DFT results

Task: estimate the rev-vdW-DF2 result for a FeB-type TiSi(100) slab (No. 62) (12.8 Å slab).
Answer: electron work function 3.25 eV

Q: What does PBEsol give for Bi substituting for Se in trigonal Se (P3221) (1 in 27) (remark: doubtful: the k-mesh, or the interpolation on it, may be too coarse)?
A: The lattice parameter along the a axis is 4.107 Å, the c lattice constant is 5.169 Å, the mean dopant–neighbour distance over the 2 closest atoms is 2.747 Å and the atomic volume change ΔΩ/Ω0 is 1.419 %.

Task: estimate the PBEsol result for a LiNbO3-type ZnGeO3(11-20) slab (No. 161) (10.1 Å slab).
Answer: ionization potential (IP) 7.01 eV

Task: estimate the r2SCAN result for rhombohedral Ca3SiO5 (No. 160).
Answer: theoretical largest gap near EF 3.764 eV and theoretical HOMO-LUMO gap 3.764 eV

Task: estimate the PBE+D3(BJ) result for Bi2O2Te (I4/mmm) (remark: doubtful: it includes the strain energy of another functional's geometry).
Answer: E_form -0.99 eV per atom

Task: estimate the PBE result for AgTaS3 (Cmcm).
Answer: DOS near EF (about ±0.4 eV) 0.061 states/eV per atom

Q: What does PBE+D3(BJ) give for an atomically thin sheet of NbMoS4 (No. 12) (1-layer)?
A: The DOS near EF (about ±0.2 eV) is 0.490 states/eV per atom.

Q: What does AM05 give for a ScVMnCo(110) slab (No. 99) (8.3 Å slab) (remark: doubtful: it includes the strain energy of another functional's geometry)?
A: The γ_surf is 2.35 J m-2.

Q: What does LDA give for the N_S defect (site 3 of 5) in ordered Cd0.8Hg0.2S (No. 8) (1 out of 15)?
A: The theoretical HOMO-LUMO gap is 0.000 eV.

Task: estimate the PET-MAD-S 1.6+D3(BJ) (machine-learned potential) result for BiSbSeTe2 (R3m).
Answer: G_VRH 19.41 GPa, VRH-averaged elastic modulus E 48.55 GPa, C11 68.27 GPa, C12 20.34 GPa, C13 19.83 GPa and C33 42.64 GPa

Task: estimate the BLYP result for the v_Si× defect in natisite-type Li2TiSiO5 (36-atom supercell).
Answer: net spin magnetisation per cell 4 Bohr magnetons and largest local spin magnetic moment μ_spin 0.877 Bohr magnetons

Task: estimate the PBEsol result for the (100) surface of Cd3Hg2Te5 (I-4m2) (6.9 Å film).
Answer: γ_surf 0.25 J m-2